Computed values

compound & symmetry & case & functional & remark & result \\
\hline
HfB2 & P6/mmm & interstitial Zn diffusion & PBEsol on r2SCAN geometries & not checked against measurements; a lower path may be missing & migration barrier (along [001]) 3.31 eV; upper bound on the migration barrier (in all three dimensions) 3.32 eV; migration barrier as a true interstitial, never resting on a host atom's site 0.23 eV \\
bare Ta(110) & - & ordered monolayer of the carboxylic acid C8H8O2 (R-COOH → RCOO* + ½ H2, R = benzyl), 4.35 molecules per nm², 2 per cell & r2SCAN+rVV10 on rev-vdW-DF2 geometries & not checked against measurements; a carboxylate has bent over, and binds through its carbon too & reaction energy per molecule (from the uncoated surface and the gas, negative if favourable) -4.07 eV \\